Computed values

Formula; Symmetry; Case; Theory; Remark; Result
Al8Mn5; I-43m, No. 217; -; r2SCAN; -; V/N 14.2 Å³ per atom
Cu2Sr5N4; P4/ncc, No. 130; -; r2SCAN; -; E_form -0.62 eV/atom
NbAgCs2Se4; Fddd, No. 70; -; r²SCAN+rVV10; another defect is cheaper; ΔE for the lowest-energy site swap of two unlike atoms 2.37 eV
Pt6TaY; P4/mmm, No. 123; -; r2SCAN; -; "crystallographic density Dx 18.23 g/cc; formation energy with respect to competing phases 6 meV atom⁻¹; cohesive energy (E_coh) 6.67 eV/atom; N(EF) 0.13 per eV per atom"
BiKO2; C2/c, No. 15; -; HSE06; -; "calculated lowest direct bandgap 2.72 eV; calculated band gap including spin-orbit coupling 2.69 eV"
CuPd6Sc; Fm-3m, No. 225; (100) face; r2SCAN; -; specific surface energy 1.66 J m-2
Cr5N6; P63/mcm, No. 193; -; r2SCAN; -; "site magnetic moment (max.) 2.24 μB; μ0M 0.00 T; E(lowest non-FM order) − E(FM) -78 meV per magnetic atom"
ordered CdSe0.2S0.8; R3m, No. 160; -; HSE06; -; calculated band gap Eg 1.68 eV
AlFe6Ge; P4/mmm, No. 123; -; r2SCAN; -; V/N 12.1 Å³ per atom
Sn2Hf5; R-3m, No. 166; -; r2SCAN; the magnetic order is undecided; "site magnetic moment (max.) 0.29 μB; μ0M 0.00 T; magnitude of the spin polarisation of the Fermi-level density of states 0.00 %; E(lowest non-FM order) − E(FM) -2 meV per magnetic atom"
CoW3B3; Cmcm, No. 63; (130) face; r2SCAN; -; oxygen adsorption energy calculated with the r²SCAN functional -1.739 eV
NbNd2KO6; C2/m, No. 12; -; the study of doping limits (r²SCAN, against HSE06's band edges); -; "n-type doping limit below the conduction band minimum 0.35 eV; p-type pinning level E_pin − E_VBM 1.37 eV"
BaB4S7; Pmn21, No. 31; (011) face; r2SCAN; may be polar; specific surface energy 0.52 J m-2
FeSn2C6N6; P-3, No. 147; -; r²SCAN+rVV10; -; "crystallographic density Dx 3.25 g/cc; formation energy with respect to competing phases 249 meV atom⁻¹; cohesive energy (E_coh) 5.58 eV/atom"
AsSe2; C2, No. 5; -; r2SCAN; -; "crystallographic density Dx 4.46 g/cc; formation energy with respect to competing phases 13 meV atom⁻¹; cohesive energy (E_coh) 2.75 eV/atom"
AlGaZnTe4; I-4, No. 82; -; r2SCAN; -; "crystallographic density Dx 5.16 g/cc; formation energy with respect to competing phases 1 meV atom⁻¹; cohesive energy (E_coh) 2.95 eV/atom"
CaCr4C4; I4/m; -; r²SCAN+rVV10; -; "site magnetic moment (max.) 0.71 μB; μ0M 0.35 T; magnitude of the spin polarisation of the Fermi-level density of states 9 %; E(lowest non-FM order) − E(FM) 9 meV per magnetic atom"
BaC4O4; I4/mcm; -; r²SCAN+rVV10; -; bulk modulus K 57 GPa
Ba3P14; P21/c; -; r²SCAN+rVV10; -; bulk modulus K 26 GPa
BaCoSiO4; P63; -; r2SCAN; -; "crystallographic density Dx 4.61 g/cc; formation energy with respect to competing phases 35 meV atom⁻¹; cohesive energy (E_coh) 5.88 eV/atom"
SnCa2Ge2; P4/mbm, No. 127; -; r2SCAN; -; magnetic moment 0.00 μ_B/atom
PdGe2; Pnnm, No. 58; -; r2SCAN; -; V/N 17.6 Å³ per atom
BiPt2O4; I41/a; -; r2SCAN; -; bulk modulus K 166 GPa
CdNiLa; P-62m, No. 189; -; r2SCAN; -; "modulus of elasticity in shear 25 GPa; E 68 GPa"
MoTa12Bi3O36; P1, No. 1; -; r2SCAN; -; bulk modulus K 96 GPa
Be2GeSiN4; I-4; Si vacancy; the study of a defect (r²SCAN, against HSE06's band edges, with one trapped carrier's self-interaction removed); -; defect formation enthalpy at mid-gap EF under the growth conditions most favourable to the defect 7.23 eV
In3AgAs2Te2; C2, No. 5; (101) face; r²SCAN+rVV10; -; "IE (semilocal DFT) 4.98 eV; electron affinity Eea calculated with a semilocal XC functional 4.65 eV"
GaMg3Sr; P21/m, No. 11; -; r2SCAN; -; V/N 26.3 Å³ per atom
YAlO3; Pnma; (100) surface; the study of adsorption in HSE06+D4 (starting from r²SCAN's structures); -; energy of adsorption of hydrogen from D4-corrected HSE06 0.919 eV
TaTiC2; P4/mmm, No. 123; neutral vacancy on the C sublattice, μ_C at the C-rich limit; r2SCAN; -; defect formation enthalpy ΔHf 0.66 eV
ordered CdSe0.5S0.5; I-42d, No. 122; -; HSE06+D3; -; calculated band gap Eg 1.85 eV
ordered Hf0.5Zr0.5Mo2; F-43m, No. 216; (311) face; r2SCAN; on the first side of (311), next to Hf, Mo and Zr; adsorption energy ΔE_ads of H2 dissociated into neighboring fragments, calculated with r2SCAN -1.82 eV